{"compound": "scandium trialuminide", "space_group": "Pm-3m", "system": "suspended (111)-oriented film, 0.71 nm in thickness,, 3-atomic-layer slab, ordered N adsorption on the top side at a coverage of 3.5 × 10¹⁴ atoms/cm², conduction along [1-21] at 300 K", "method": "r²SCAN", "remark": "not checked against measurements; for the clean film: very sensitive to the Fermi level", "ratio to the clean film's ballistic conductance (along the same crystal direction)": 1.48}
{"compound": "diamond cubic silicon", "system": "aluminum interstitial, charge +2, spin 1/2, about Td symmetry, nucleus: Si with 4 Si at 2.36 to 2.43 Å and 1 Al at 2.77 Å, 2.77 Å from the atom with the most spin, mean of 6 alike", "method": "PBEsol on HSE06 geometries", "remark": "another electronic state than HSE06's; not a gapped ground state in this method", "net spin on the atom (in its Voronoi cell) [electrons]": 0.003}
{"compound": "α-cristobalite SiO2(101) with 4.9 single silanols per nm²", "system": "band of the bend of OH bonded to Si (mixed with the Si-O stretch of OH bonded to Si; the lower in wavenumber of 2 such; 2 modes per cell) at the reacting site before the step O-H* + MoOCl4 → O-MoOCl3* + HCl, 1.6 nm² cell", "method": "r²SCAN+rVV10", "remark": "such values missed their lab check in r2SCAN+rVV10", "harmonic wavenumber (intensity-weighted mean) [cm-1]": 904, "harmonic wavenumber with D in place of H [cm-1]": 660}
{"compound": "pristine W(110)", "system": "reaction aniline → NHPh* + H* (by N-H scission), simulation cell cross-section 1.13 nm²", "method": "optB88-vdW//r²SCAN+rVV10", "remark": "r2SCAN+rVV10 missed its lab check on barriers", "activation barrier (from the adsorbed state) [eV]": 0.91, "transition-state energy (relative to the separated reactants) [eV]": -2.00}
{"compound": "NO* dissociation to N* and O* on the Al-terminated θ-CuAl₂(001) surface", "method": "rev-vdW-DF2", "remark": "the saddle has no imaginary mode on a rigid slab; the surface itself rearranges", "N-O distance in the transition state (breaking bond) [Å]": 1.61, "net Bader charge on the adsorbate in the transition state [e]": -2.59, "zero-point correction to the forward barrier [eV]": -0.04}
{"compound": "the gas-phase dissociation Ga(tBu)3⁻ → Ga(tBu)2⁻ + tBu", "method": "ωB97M-V//ωB97X-D3(BJ)", "remark": "not checked against measurements", "dissociation energy at 0 K [eV]": 1.65}
{"compound": "pristine Ru(0001)", "system": "reaction Ru(dmbd)(CO)3 → Ru(dmbd)(CO)2* + CO* (Ru(dmbd)(CO)3 = tricarbonyl(2,3-dimethylbutadiene)ruthenium) at a full inhibitor layer of (dimethylamino)trimethylsilane (bound by SiMe3(NMe2) → SiC5H14N* + ½ H2; 1.9 per nm²), surface cell area 1.57 nm², p = 10 Pa", "method": "transition-state theory on r²SCAN+rVV10", "remark": "not checked against measurements; from a constrained structure, not a true saddle; the inhibitors move aside, over an unknown barrier; the rate leaves out the wait in a deeper state, so may be far too fast; the top may be a constrained point on the way into the layer; with estimated vibrations", "log10 of the prefactor of the reaction from the adsorbed state in s⁻¹ (250 °C)": 12.1, "log10 of the rate constant of the reaction from the adsorbed state in s⁻¹ (250 °C)": -0.2}
{"compound": "pristine Mo(110)", "system": "reaction [CHO2]* + MoCl5 → Cl* + [CHO2]MoCl4* at a full inhibitor layer of HCOOH (bound by HCOOH → CHO2* + ½ H2; 7.2 per nm²), simulation cell cross-section 1.54 nm²", "method": "rev-vdW-DF2//r²SCAN+rVV10", "remark": "not checked against measurements; from a constrained structure, not a true saddle; the constraint may raise the top", "transition-state energy (relative to the separated reactants) [eV]": -0.32}